N3NbTa2 [Amm2], substitutional carbon on the nitrogen site (C(N)) (next to 4 Nb and 2 Ta), 1 in 15 by DFT (PBEsol) → substitution energy 1.9 eV